Fm-3m ThN(100) on P-3c1 Mg4Nb2O9(0001) was studied in r2SCAN+rVV10 with HSE06 band edges (remark: this method failed a lab check: a barrier's change between two metals on one substrate), where its electron barrier equals 1.04 eV and its hole barrier equals 4.21 eV.
Within r2SCAN with HSE06 band edges, Sr3W/amorphous ZrO2 (remark: a learned potential made the glass; doubtful) is found to have a hole barrier of 4.316 eV.
P4/mmm MnPt(101)/Pm-3m PrCd(111) was studied in r2SCAN+rVV10, where its work of separation equals 2.72 J/m², its shortest distance across equals 2.78 Å and its contact potential equals 1.35 eV.
Within r2SCAN+rVV10 with HSE06 band edges, P6/mmm YGa2(11-20) on P-3m1 SrZn2P2(0001) (remark: this method failed a lab check: a barrier's change between two metals on one substrate) is found to have an electron barrier of 1.02 eV and a hole barrier of 0.42 eV.
the 4H-SiC–amorphous B0.6Mg0.4O1.3 interface was studied in r2SCAN with hybrid band edges (remark: a learned potential made the glass), where its hole barrier equals 3.317 eV.
β-Al0.25Ga1.75O3/β-Ga2O3 on β-Al0.25Ga1.75O3(010) was studied in a dielectric-dependent hybrid with spin–orbit coupling, where its electron barrier from the first layer into the second equals -0.234 eV, its calculated first layer's gap equals 5.310 eV and its calculated second layer's gap equals 5.107 eV.
amorphous Ga1O1.29N0.14 on InAs was studied in DFT (r2SCAN) (remark: a learned potential made the glass; this method failed its lab check), where its insulator density equals 5.039 g/cm³ and its insulator's optical permittivity equals 3.616.
H interstitial at the A-type NiSi2(111)/Si(111) interface (at a coverage of 1.95 × 10¹⁴ atoms cm⁻²) was studied in hybrid DFT (HSE06) (remark: another sort of site lies lower; an idealized interface; the same calculation in r2SCAN failed its lab check), where its electron barrier equals 0.60 eV and its hole barrier equals 0.55 eV.
PtW on amorphous Al2O3 was studied in DFT (r2SCAN) (remark: a learned potential made the glass; this method failed a lab check: effective work function on HfO₂), where its effective work function equals 4.692 eV.
Within hybrid DFT (HSE06), substitutional Sc on the Al or Ga site at the AlN/GaN(0001) heterointerface (at a coverage of 2.85 × 10¹⁴ atoms cm⁻²) is found to have a segregation energy (from the interior of GaN) of -0.09 eV, a segregation energy (from the interior of AlN) of 0.04 eV, a partition energy (inside AlN less inside GaN) of -0.14 eV and a shift of the band offsets (AlN less GaN) of -0.03 eV.
a ZrNi3/InGaP2(001) Schottky junction was studied in r2SCAN with HSE06 band edges (remark: this method failed its lab check), where its electron barrier equals 0.57 eV and its hole barrier equals 1.16 eV.
a CoSi/Si(100) Schottky junction, with interfacial In was studied in r2SCAN with HSE06 band edges (remark: this method failed its lab check), where its electron barrier equals 0.63 eV and its hole barrier equals 0.49 eV.